Calculations on rock salt LiCl [Fm-3m, cubic] with HSE06 hybrid DFT yield a computed E_gap of 7.64 eV. Experimentally, it has a band gap of 9.4 eV (NaCl structure).